* tetragonal calcium cobalt nickel oxide (Ca2CoNiO2) (I-42m, tetragonal): HSE06 (remark: doubtful: it includes the strain energy of another functional's geometry) energy of mixing from CaNiO and CaCoO in the P42/mmc structure -10.10 meV/atom
* orthorhombic calcium cobalt nickel oxide (Ca4Co3NiO4) (Fmmm, orthorhombic): HSE06 (remark: doubtful: it includes the strain energy of another functional's geometry) energy of mixing from CaNiO and CaCoO in the P42/mmc structure 40.02 meV/atom